Simulation summary

HSE06 on r²SCAN geometries predicts that an O atom (neighbours Ga at 1.85 Å (which has 4 O), Zn at 1.90 Å (4 O), Zn at 1.92 Å (3 O); 2.45 Å from the defect) at interstitial H (charge 0; as H on metal; nearest metals Zn at 1.6 Å, Zn at 1.7 Å, Zn at 2.6 Å, Zn at 2.7 Å and Ga at 3.3 Å) in amorphous gallium-zinc oxide (1:5 Ga:Zn) (remark: a learned potential made the glass; the structure isn't a minimum in HSE06; this form is never the stable one in HSE06) has a s-orbital spin population in the atom's PAW sphere of 0.002 electrons and a p component of the local spin magnetization in the PAW sphere of 0.099 electrons.
HSE06 ΔSCF on r²SCAN geometries gives a substitutional C impurity at the N site next to a substitutional Ge impurity at the Si site (CN–GeSi) in β-Si<sub>3</sub>N<sub>4</sub> (charge +1, on the N site with 3 Si at 1.73 Å, atom: Ge with 3 N at 1.82 to 1.83 Å and 1 C at 1.95 Å, part of the defect) (remark: such values missed their lab check) a Ge 2p BE shift referenced to the germanium-on-silicon defect with charge 0 of 0.29 eV.
HSE06 on r²SCAN+rVV10 geometries gives wurtzite AlN with Mg on 8.33% of the cation sites and Hf on 8.33% of the cation sites (stress-free, one quasi-random Al40Mg4Hf4N48 cell, uniform polarization reversal through the layered hexagonal structure) a computed bandgap (at the transition state) of 3.4 eV.
r²SCAN predicts that H in an interstitial position next to a native O interstitial (H<sub>i</sub>–O<sub>i</sub>) in monoclinic HfO<sub>2</sub> (charge -1, C1 symmetry, local vibrational mode: the highest of 3, mainly a stretch of O-H) has a KE(defect H)/KE(mode) of 0.94 and a KE(defect O)/KE(mode) of 0.06.